Simulation summary

Within optB86b-vdW on r²SCAN geometries, solute Ca atoms in scandium trialuminide (space group No. 221) (Δμ_i ≤ 0 and vacancy E_f ≥ 0 as the only bounds on the rich limits, no limits from other compounds) (remark: the same calculation in r2SCAN missed its lab check) is found to have a Q (V_Al mechanism, equilibrium, Al-rich, from the most stable site) of 4.87 eV and an equilibrium activation energy for diffusion by the Al vacancy mechanism, relative to its most stable site (Sc-rich limit) of 1.67 eV.